- monoclinic ZrO$_{2}$ (space group P2$_{1}$/c, no. 14), (Sr$_\text{Zr}$ + Nb$_\text{Zr}$) complex, charge 0, spin 1/2, about C1 symmetry, nucleus: Zr with 7 O at 2.03 to 2.48 Å, 2.04 Å from the atom with the most spin: r²SCAN on HSE06 geometries (remark: this charge is never the stable one) C$_{Q}$(⁹¹Zr) 30.5 MHz, site spin magnetisation (Voronoi-cell integration) -0.016 electrons
- HfZrO4 (space group Pc), W on Hf's site next to interstitial H, polar orthorhombic phase, Hf and Zr in alternate (001) planes, charge -2, spin 1/2, about C1 symmetry, nucleus: Zr with 7 O at 2.05 to 2.22 Å, 3.44 Å from the atom with the most spin: PBEsol on HSE06 geometries (remark: not checked against measurements) C$_{Q}$(⁹¹Zr) -14.7 MHz